Calculated properties

[DFT (PBEsol)] monoclinic AcLaTl2Te3Se [Pm]: atomic volume = 36.0 Å³/atom
[r2SCAN meta-GGA] orthorhombic HfZr2TiN2 [Amm2], (010) surface plane, 15.2 Å slab: E_vac − E_F = 3.31 eV
[HSE06+D3(BJ)] Bi2Sb2S3 [R-3m]: calculated occupied-unoccupied gap = 0.089 eV
[r²SCAN+SOC] hexagonal ScNbC2 [P63/mmc], W_{Sc}, 1 out of 8 (remark: doubtful: it includes the strain energy of another functional's geometry): energy of substitution = 0.83 eV
[HSE06 hybrid DFT] MgHfZn11 [P-1]: density of states N(E) averaged over approximately E_F ± 0.4 eV = 0.196 states/eV per atom
[HSE12] monoclinic Ti4TaAl5 [P2/m], neutral V_{Al} (site 1 of 3), supercell of 30 atoms: density of states N(E) averaged over approximately E_F ± 0.4 eV = 0.482 states/eV per atom
[HSE06 hybrid DFT] tetragonal LiScF4 [I41/a], (001) surface plane, 12.5 Å slab: surface formation energy = 0.37 J/m2
[r2SCAN meta-GGA] rhombohedral La4Zn3Ga [R-3m], (11-20) surface plane, 13.1 Å slab: mean NN distance = 3.166 Å, shortest interatomic contact = 3.138 Å
[DFT (PBEsol)] tetragonal Y5Bi4Se [I4/m], (100) surface plane, 4.8 Å slab: surface formation energy = 0.85 J/m2
[HSE06 hybrid DFT] monoclinic In2Ga3Al3N8 [Cm]: calculated max. energy gap near E_F = 2.609 eV, calculated occupied-unoccupied gap = 2.609 eV
[r2SCAN meta-GGA] tetragonal GdNi4As2 [P42/mnm], (001) surface plane, 9.3 Å slab: density of states N(E) averaged over approximately E_F ± 0.2 eV = 0.797 states/eV per atom, spin polarisation of the electronic states near the Fermi level = -16.09 %, maximum atom-resolved spin moment = 7.083 μB
[r2SCAN meta-GGA] MoNi2Si3 [Pmc21], Fe substituting for Mo, 1 in 4: unit cell dimension a = 3.404 Å, cell length b = 8.597 Å, lattice parameter c = 5.163 Å, doped-site bond distance d_avg, averaged over the 10 nearest neighbours = 2.552 Å, change in average atomic volume = -1.457 %
[PET-OMAD-S (machine-learned potential)] In2GaTe2Se [Imm2]: ΔH_f = -0.31 eV per atom
[DFT (PBEsol)] tetragonal Rb2TaSCl5 [I4mm], As_{S}, 1 out of 4: energy of substitution = 3.22 eV
[HSE06 hybrid DFT] cubic MgHfCuZn [F-43m], (110) surface plane, 9.0 Å slab: density of states N(E) averaged over approximately E_F ± 0.2 eV = 0.395 states/eV per atom
[r²SCAN+rVV10] monoclinic Au4Ag3Cd2 [C2/m] (remark: doubtful: it includes the strain energy of another functional's geometry): ΔH_f = -0.15 eV per atom